Simulation summary

[r2SCAN] U2Tc3Si5 (P4/mnc): shear modulus = 76.0 GPa, Young's modulus = 197 GPa, Poisson ratio = 0.30, density = 9.18 g/cm³, hydrostatic bulk modulus = 162 GPa, universal anisotropy index = 0.48
[r2SCAN] pyrochlore Ca2Ru2O7: shear modulus = 95.1 GPa, Young's modulus = 240 GPa, Poisson ratio = 0.26, density = 4.94 g/cm³, hydrostatic bulk modulus = 168 GPa, universal anisotropy index = 0.09
[r2SCAN] Re6P13 (R-3): shear modulus = 112 GPa, Young's modulus = 280 GPa, Poisson ratio = 0.25, density = 8.49 g/cm³, hydrostatic bulk modulus = 185 GPa, universal anisotropy index = 0.45
[r2SCAN+U] CuNiV4O12 (C2): shear modulus = 34.7 GPa, Young's modulus = 89.9 GPa, Poisson ratio = 0.30, density = 3.67 g/cm³, hydrostatic bulk modulus = 71.5 GPa, universal anisotropy index = 0.35
[r2SCAN] ScTaIr2 (P4/mmm): shear modulus = 84.2 GPa, Young's modulus = 223 GPa, Poisson ratio = 0.32, density = 15.6 g/cm³, hydrostatic bulk modulus = 207 GPa, universal anisotropy index = 0.06
[r2SCAN] Nb2Co6B (Fm-3m): shear modulus = 106 GPa, Young's modulus = 275 GPa, Poisson ratio = 0.29, density = 9.07 g/cm³, hydrostatic bulk modulus = 222 GPa, universal anisotropy index = 0.01
[r2SCAN+rVV10] NaCl·2H2O (P21/c): shear modulus = 8.1 GPa, Young's modulus = 21.8 GPa, Poisson ratio = 0.34, density = 1.72 g/cm³, hydrostatic bulk modulus = 22.4 GPa, universal anisotropy index = 0.41 [measured: density = 1.654 g/cm³ (hydrohalite, X-ray density)]
[r2SCAN] Zr4Pd2N (Fd-3m): shear modulus = 61.1 GPa, Young's modulus = 163 GPa, Poisson ratio = 0.33, density = 8.08 g/cm³, hydrostatic bulk modulus = 164 GPa, universal anisotropy index = 0.07
[r2SCAN+U] ZnNiMnO4 (P4122): shear modulus = 74.3 GPa, Young's modulus = 197 GPa, Poisson ratio = 0.33, density = 5.69 g/cm³, hydrostatic bulk modulus = 190 GPa, universal anisotropy index = 0.39
[r2SCAN] CaPd3P2 (C2/m): shear modulus = 44.5 GPa, Young's modulus = 119 GPa, Poisson ratio = 0.34, density = 7.04 g/cm³, hydrostatic bulk modulus = 121 GPa, universal anisotropy index = 0.35
[r2SCAN] Sc6Co2Rh (Immm): shear modulus = 35.3 GPa, Young's modulus = 93.2 GPa, Poisson ratio = 0.32, density = 4.82 g/cm³, hydrostatic bulk modulus = 86.7 GPa, universal anisotropy index = 0.12
[r2SCAN] cubic double perovskite Rb2NaBiF6: shear modulus = 19.3 GPa, Young's modulus = 49.8 GPa, Poisson ratio = 0.29, density = 4.74 g/cm³, hydrostatic bulk modulus = 39.1 GPa, universal anisotropy index = 0.72
[r2SCAN] Zr3C2N (I4/mmm): shear modulus = 184 GPa, Young's modulus = 441 GPa, Poisson ratio = 0.20, density = 6.77 g/cm³, hydrostatic bulk modulus = 243 GPa, universal anisotropy index = 0.02
[r2SCAN] CoSnS (Pmn21): shear modulus = 72.5 GPa, Young's modulus = 180 GPa, Poisson ratio = 0.24, density = 6.97 g/cm³, hydrostatic bulk modulus = 116 GPa, universal anisotropy index = 0.78
[r2SCAN+rVV10] CuPt-type In0.5Ga0.5As: shear modulus = 35.5 GPa, Young's modulus = 90.2 GPa, Poisson ratio = 0.27, density = 5.49 g/cm³, hydrostatic bulk modulus = 65.4 GPa, universal anisotropy index = 0.54
[r2SCAN] CaNiZn (C2/m): shear modulus = 25.1 GPa, Young's modulus = 65.3 GPa, Poisson ratio = 0.30, density = 4.69 g/cm³, hydrostatic bulk modulus = 54.1 GPa, universal anisotropy index = 0.95
[r2SCAN+rVV10] LiGaBr3 (P21/m): shear modulus = 10.9 GPa, Young's modulus = 27.3 GPa, Poisson ratio = 0.25, density = 3.97 g/cm³, hydrostatic bulk modulus = 18.0 GPa, universal anisotropy index = 0.16
[r2SCAN] Y2RhAu3Al4 (P-4m2): shear modulus = 38.2 GPa, Young's modulus = 103 GPa, Poisson ratio = 0.35, density = 8.61 g/cm³, hydrostatic bulk modulus = 114 GPa, universal anisotropy index = 0.62
[r2SCAN] YCuSe2 (C2/m): shear modulus = 28.5 GPa, Young's modulus = 73.2 GPa, Poisson ratio = 0.28, density = 5.56 g/cm³, hydrostatic bulk modulus = 55.0 GPa, universal anisotropy index = 0.61 [measured: YCuSe2 (trigonal, P-3): density = 5.57 g/cm³ (X-ray)]
[r2SCAN] Nb4Ni (Fmmm): shear modulus = 51.2 GPa, Young's modulus = 140 GPa, Poisson ratio = 0.37, density = 8.68 g/cm³, hydrostatic bulk modulus = 182 GPa, universal anisotropy index = 0.18
[r2SCAN] BaTe4O9 (C2/c): shear modulus = 18.5 GPa, Young's modulus = 47.0 GPa, Poisson ratio = 0.27, density = 5.48 g/cm³, hydrostatic bulk modulus = 32.1 GPa, universal anisotropy index = 2.0
[r2SCAN] MnAu4 (I4/m): shear modulus = 32.0 GPa, Young's modulus = 89.3 GPa, Poisson ratio = 0.39, density = 16.4 g/cm³, hydrostatic bulk modulus = 142 GPa, universal anisotropy index = 0.89 [measured: density = 16.7 g/cm³ (ordered tetragonal)]
[r2SCAN] Y4Ru2CuZn (R-3m): shear modulus = 36.6 GPa, Young's modulus = 97.3 GPa, Poisson ratio = 0.33, density = 6.97 g/cm³, hydrostatic bulk modulus = 95.1 GPa, universal anisotropy index = 0.02
[r2SCAN+rVV10] PbC10N2H8Br2 (C2/m): shear modulus = 7.4 GPa, Young's modulus = 19.6 GPa, Poisson ratio = 0.32, density = 2.83 g/cm³, hydrostatic bulk modulus = 14.2 GPa, universal anisotropy index = 27